DFT results

r²SCAN predicts that Na2ThF6(10-10) (P-62m) (10.4 Å thick film) has an electron affinity χ of 1.1 eV.
PBE predicts that the (100) surface of PdNiGe2 (Pmn21) (5.3 Å film) has a theoretical Eg of 0.0 eV.
SevenNet-0+D3(BJ) (machine-learned potential) predicts that B2 RbI has an E_f of -1.8 eV atom⁻¹. As measured, RbI (cubic, Fm-3m) has a formation enthalpy of -334 kJ/mol, or -1.73 eV/atom (298 K).
PBEsol+D3(BJ) predicts that theta-Al2O3(100) (17.3 Å thick film) has a theoretical direct band gap of 4.427 eV. In experiments on bulk Al2O3 (α, R-3c), the band gap is 8.8 eV (direct).
optB86b-vdW predicts that ordered PdSe1.25S0.75 (R3) has an average DOS within approximately ±0.4 eV of the Fermi level of 0.564 states/eV per atom.
PET-MAD-S 1.6 (machine-learned potential) predicts that Al2Ga2Sb3Bi (Pmm2) has an isotropic aggregate VS of 2.236 km s⁻¹ and a Debye temperature from elastic constants of 238.4 K.
HSE06@PBE gives Na3BN2 (P2_1/c) a theoretical widest DOS gap near the Fermi level EF of 2.707 eV and a theoretical HOMO-LUMO gap of 2.707 eV.
PBEsol+D3(BJ) predicts that ordered Mg0.5Cd0.5S0.5Te0.5(11-20) (P3m1) (8.6 Å thick film) has a theoretical direct band gap of 1.926 eV.
PBEsol gives the (100) surface of LaNi2Ge2 (I4/mmm) (4.2 Å film) an average nearest-neighbour interatomic distance of 2.405 Å, a slab thickness between the outermost nuclei of 2.586 Å and a shortest interatomic distance of 2.346 Å.
PBE+D3(BJ) predicts that a phosphorus substitutional on selenium (site 4 of 6) in NbWSe3Te (Pm) (16.7% P-doped) has an a of 5.875 Å, a b lattice parameter of 3.350 Å, a lattice parameter c of 13.00 Å, an average bond length at the dopant site (3 nearest neighbors) of 2.446 Å and a volumetric strain based on volume per atom of -1.322 %.
PBE gives Si2CGe (Pmm2) an a of 3.450 Å, a b lattice parameter of 3.584 Å and a lattice parameter c of 5.113 Å.
r²SCAN gives TlAlSSe (R3m) (remark: doubtful: it includes the strain energy of another functional's geometry) an E_f of -0.9 eV atom⁻¹.
PBE predicts that a (110) film of YScN2 (about 10 Å thick ({100} on the underlying cubic axes), with In for the outermost Y) has an electron affinity χ of 3.8 eV.
PBE+D3(BJ) gives a 2D form of ordered BiSbSe0.5Te2.5 (P2/m) (1L) an average nearest-neighbour interatomic distance of 3.020 Å, a thickness d from the bottommost to the topmost atom of 7.534 Å, an a of 4.253 Å and a b lattice parameter of 7.379 Å.
RPBE predicts that a neutral selenium vacancy (5-fold site) in NaPSe2 (C2/m) (32-atom supercell, referenced to the pure elements) (remark: doubtful: it includes the strain energy of another functional's geometry) has an E_form of 1.4 eV.
PBE0@PBE gives a 2D form of ordered In0.5Ga0.5Se (R3m) (3 layers thick) (remark: doubtful) a VBM depth below vacuum of 6.3 eV.
PBEsol predicts that a (100) thin film of ordered PtGe0.5Si0.5 (thickness ≈ 7 Å, indexed as {110} in the underlying tetragonal cell, Zr substituted for the outermost Ge) has a work function φ of 3.2 eV.
PBEsol gives a neutral tungsten vacancy in a sheet of WS2 (sulfur-rich, 36 atoms/cell) (remark: doubtful: it includes the strain energy of another functional's geometry) an E_form of 4.2 eV.
PET-OMat-S (machine-learned potential) gives Si2GeN4 (P21/m) a formation energy referenced to the P63/m phases of Si3N4 and Ge3N4 of 7.614 meV atom⁻¹.
MACE-MPA-0 (machine-learned potential) gives a chlorine substitutional on sulfur (site 3 of 3) in ordered MoS0.75Te1.25 (Cm) (1 out of 6) (remark: doubtful: it includes the strain energy of another functional's geometry) a substitutional energy of 0.3 eV.
revTPSS predicts that neutral tellurium on the selenium site (next to 3 Bi and 3 Sb) in a sheet of ordered BiSbSe1.5Te1.5 (20-atom supercell, referenced to the pure elements) (remark: doubtful: it includes the strain energy of another functional's geometry) has an E_form of 0.3 eV.
r²SCAN predicts that the (110) surface of AgInTe2 (I-42d) (4.5 Å film) has a γ_surf of 0.3 J m⁻².
SevenNet-l3i5 (machine-learned potential) predicts that Tl2Ga2Te3Se (Fmm2) has a volume of 31 A^3/atom.
PBEsol gives RuCo5 (C2/m) an E_f of 0.1 eV atom⁻¹.
PBE predicts that CrMoCN(11-20) (P-6m2) (4.2 Å thick film) (remark: doubtful) has a work function φ of 3.9 eV.
PBE0@PBE gives ordered Mg0.5Zn0.5O(11-20) (R-3m) (4.6 Å thick film) a VBM depth below vacuum of 6.1 eV.
PBEsol predicts that CaBGeP (P4/nmm) has an a of 3.986 Å, a lattice parameter c of 8.966 Å, a calculated density of 3.602 g/cm³, an average nearest-neighbour interatomic distance of 2.231 Å and a shortest interatomic distance of 1.891 Å.
EAM (force field) gives Co9Cu (Amm2) (remark: without LO-TO splitting) a top zone-centre optical mode of 317 cm^-1.
r²SCAN gives a neutral cobalt vacancy (next to 4 Co, 4 Cu and 4 Fe) in Fe2Co3Cu3 (P4mm) (32-atom supercell, referenced to the pure elements) (remark: doubtful: it includes the strain energy of another functional's geometry) an E_form of 1.1 eV.
LDA predicts that Y2O2Te(100) (I4/mmm) (7.8 Å thick film) has a theoretical direct band gap of 0.828 eV.
r²SCAN+D4 predicts that neutral arsenic on the indium site (next to 1 As and 3 Sb) in ordered In0.6Ga0.4As0.6Sb0.4 (Cm) (30 atoms per supercell) (remark: doubtful) has a net spin magnetization integrated over the cell of 0.222 Bohr magnetons and a largest single-site spin moment (m_max) of 0.048 Bohr magnetons.
WC predicts that a neutral gallium vacancy (site 1 of 2) in ordered In0.5GaAl0.5O3 (R3) (40-atom supercell, referenced to the pure elements) (remark: doubtful: it includes the strain energy of another functional's geometry) has an E_form of 8.9 eV.